DFT results

With TM, we obtain for ZnInAsSe (space group No. 160) (remark: doubtful: the cell isn't fully relaxed) a hole mass (harmonic mean over directions) of 0.111 m_e.
With hybrid DFT (HSE06), we obtain for Ca2In4SO7 (space group No. 160) a hole mass (harmonic mean over directions) of 0.937 m_e.
With TASK, we obtain for NaNbTe2 (space group No. 187) (remark: doubtful) a hole mass (harmonic mean over directions) of 0.537 m_e.
With DFT (PBEsol), we obtain for BaSr2Pb3S6 (space group No. 12) a hole mass (harmonic mean over directions) of 0.357 m_e, a shear modulus (Hill average) of 29.64 GPa, a Young's modulus (Hill average) of 75.35 GPa, a Poisson's ratio (Hill average) of 0.271 and a longitudinal speed of sound in a polycrystal of 4.051 km/s.
Calculations on CsNO2 (space group No. 5) with GAM yield a hole mass (harmonic mean over directions) of 4.212 m_e, a shear modulus (Hill average) of 2.93 GPa, a Young's modulus (Hill average) of 8.23 GPa, a Poisson's ratio (Hill average) of 0.406 and a longitudinal speed of sound in a polycrystal of 2.520 km/s.
With r²SCAN+D4, we obtain for Al3P2N (space group No. 115) (remark: doubtful) a hole mass (harmonic mean over directions) of 0.556 m_e.
With vdW-DF2, we obtain for MgPb3S2Se2 (space group Pmm2) (remark: doubtful) a hole mass (harmonic mean over directions) of 0.252 m_e.
Calculations on Al2Ga4PAs5 (space group Pmm2) with DFT (r2SCAN) yield a hole mass (harmonic mean over directions) of 0.192 m_e and a highest zone-centre vibration of the computed cell of 413.0 cm⁻¹.
With DFT (r2SCAN), we obtain for Ba2AgO2F (space group No. 166) (remark: doubtful) a hole mass (harmonic mean over directions) of 3.062 m_e.
With SG4, we obtain for Ba8P4SO (space group No. 12) (remark: doubtful) a hole mass (harmonic mean over directions) of 0.665 m_e.
Calculations on GeSi4C5 (space group I-4m2) with GFN1-xTB (tight binding) (remark: doubtful) yield a hole mass (harmonic mean over directions) of 0.720 m_e.
With MVS, we obtain for Ca2PtO4 (space group No. 74) a hole mass (harmonic mean over directions) of 1.607 m_e.
Calculations on Sb3ScSe2S2Te2 (space group No. 8) with r²SCAN+D3(BJ) (remark: doubtful) yield a hole mass (harmonic mean over directions) of 1.132 m_e.
With rev-vdW-DF2, we obtain for AsSeCl (space group No. 186) a hole mass (harmonic mean over directions) of 0.797 m_e, a shear modulus (Hill average) of 17.13 GPa, a Young's modulus (Hill average) of 43.00 GPa, an elastic constant C11 of 80.13 GPa and an elastic constant C12 of 25.56 GPa.
Calculations on BaSr5SSe3Te2 (space group No. 8) with DFT (PBEsol) yield a hole mass (harmonic mean over directions) of 0.407 m_e, a shear modulus (Hill average) of 25.62 GPa, a Young's modulus (Hill average) of 63.74 GPa, a highest zone-centre vibration of the computed cell of 189.5 cm⁻¹, an energy of mixing from Ba6SSe3Te2 and Sr6SSe3Te2 in the C2/m structure of 0.542 meV/atom and a Poisson's ratio (Hill average) of 0.244.
Calculations on Zr3PtS4Se2Te2 (space group No. 1) with r²SCAN+D3(BJ) yield a hole mass (harmonic mean over directions) of 0.417 m_e, a shear modulus (Hill average) of 15.89 GPa, a Young's modulus (Hill average) of 40.51 GPa and a Poisson's ratio (Hill average) of 0.275.